Computed values

At the r²SCAN with HSE06 band edges level, Cr on Mg's site in Mg4TiN4 (space group P-1) (site 2i at 0.25 0.74 0.5, in the growth that favours it most) shows a formation energy for E_F in the middle of the band gap of 0.37 eV.
According to r²SCAN+SOC, MgMnCu₄In₂ (space group P4/mmm) has a Mn orbital moment for magnetization along the c axis of 0.010 Bohr magnetons and a Mn orbital moment for magnetization along the a axis of 0.009 Bohr magnetons.
At the r²SCAN+SOC level, ScCo₂Ga₃ (space group Cmcm) shows a MAE per unit volume of 0.051 MJ/m³ and an E_MAE of 0.014 meV per magnetic atom.
At the r²SCAN with HSE06 band edges level, a W(Ta) center in calcium bismuth tantalate (space group Cmc2₁) shows a charge-state transition level (+/0) referenced to the VBM of 3.42 eV, a charge-state transition level (+/0) under the CBM of 0.83 eV, a charge-state transition level (0/-) referenced to the VBM of 4.00 eV and a charge-state transition level (0/-) under the CBM of 0.26 eV.
According to r²SCAN, 193Ir Mössbauer spectroscopy of Y₃RhIr₂In₃ (space group P6̄2m) has an electric quadrupole splitting at the iridium nucleus of 4.36 mm/s, an electric field gradient V_zz at Ir of 28.3 ×10²¹ V/m² and a η of the EFG at Ir of 0.00.
At the r²SCAN level, ScIrPtIn (space group I-4m2) shows an electric field gradient V_zz at Ir of 7.65 ×10²¹ V/m² and a η of the EFG at Ir of 0.00.
According to r²SCAN, BiGeTeO₆ (space group P3̄1c) has a mean atomic volume of 13.2 A^3/atom.
According to r²SCAN+rVV10 shifted to the HSE06 gap, TiICl3 (space group P21/m) has a direct absorption onset at α = 10 μm⁻¹ of 3.49 eV.
At the HSE06+SOC level, p-type transport in BaCaGaF₇ (space group P2/c) (remark: The holes are so heavy that they may hop rather than move in bands, which the calculation assumes) shows a thermopower S with 1e+18 carriers/cm³ at 900 K of 840 uV/K, a thermopower S with 1e+19 carriers/cm³ at 900 K of 641 uV/K, a thermopower S with 1e+20 carriers/cm³ at 900 K of 443 uV/K and a thermopower S with 1e+21 carriers/cm³ at 900 K of 251 uV/K.
According to r²SCAN, Ta₃MnB₇ (space group Cmcm) has a lowest plasmon energy of 23.19 eV.
At the r²SCAN level, SrAuSn₄ (space group Cmcm) shows an Au quadrupolar coupling constant C_Q (absolute value) of 50.6 MHz and a highest NQR transition frequency for Au of 26.6 MHz.
At the r²SCAN level, Tb₄Mg₃Co₂ (space group P2/m) shows a minimum magnon velocity v_min of 7.7 km s⁻¹.
At the r²SCAN level, 193Ir Mössbauer spectroscopy of FeNi₅Ir₂ (space group Pbam) shows an electric quadrupole splitting at the iridium nucleus of -0.19 mm/s, an electric field gradient V_zz at Ir of -1.13 ×10²¹ V/m² and a η of the EFG at Ir of 0.81.
At the HSE level, a randomly substituted solid solution of SnSTe (Te content 25%) (space group Pnma) shows a theoretical band gap bowing parameter of -0.14 eV.
At the r²SCAN level, AuAs₂Te (space group P2/m) shows an electric field gradient V_zz at Au of 6.41 ×10²¹ V/m², a η of the EFG at Au of 0.50, an Au quadrupolar coupling constant C_Q (absolute value) of 84.7 MHz and a highest NQR transition frequency for Au of 44.1 MHz.
At the r²SCAN+rVV10 level, Sr2P (space group P-3m1) shows an electronic density of states at the Fermi level N(E_F) of 0.31 per eV per atom and a γ_band of 2.22 mJ/(mol K²).